First-principles data

ordered Ge₀.₅Si₀.₅O₂(0 0 1) surface [C2], slab thickness = 6.3 Å by DFT (r2SCAN) → electron affinity (EA) 4.8 eV
GeSc2SeTe3 [Imm2], (010) surface, 8.8 Å film by DFT (PBE) → electron affinity (EA) 4.1 eV
Ge₂Si(1 0 0) surface [C2/m], 17.8-Å-thick slab passivated with hydrogen by HSE06@PBE → electron affinity (EA) 3.3 eV
ordered InSe₀.₅S₀.₅ [R3m], atomically thin sheet, 1L by BLYP+D3(BJ) (remark: doubtful) → electron affinity (EA) 4.5 eV
chalcopyrite silver indium selenide(1 1 0) surface [I4̄2d], slab thickness = 6.4 Å by DFT (PBE) → electron affinity (EA) 4.2 eV
ordered MgSn₀.₅Si₀.₅N₂(1 0 0) surface [I4̄], slab thickness = 11.8 Å by HSE06@PBE → electron affinity (EA) 5.2 eV
TiHf₂Se₆ [C2/m], atomically thin sheet, 2-layer by r2SCAN+D3(BJ) → electron affinity (EA) 5.4 eV
ordered Ge₀.₅Sn₀.₅O₂(1 0 0) surface [Cmmm], slab thickness = 9.8 Å by DFT (PBE) → electron affinity (EA) 7.2 eV
ordered PbSe₀.₂Te₀.₈(1 0 0) surface [C2/m], slab thickness = 19.8 Å by hybrid DFT (HSE06) → electron affinity (EA) 3.9 eV
ordered Cd₀.₅Hg₀.₅Se₀.₂₅Te₀.₇₅(112̄0) surface [R3m], slab thickness = 9.3 Å by DFT (r2SCAN) → electron affinity (EA) 4.2 eV
GaAlSb2 [Pmc21], (010) surface, 22.5 Å film by DFT (PBE) → electron affinity (EA) 3.8 eV
α-tellurium dioxide(0 0 1) surface [P4₁2₁2], slab thickness = 9.3 Å by DFT (PBE) → electron affinity (EA) 2.4 eV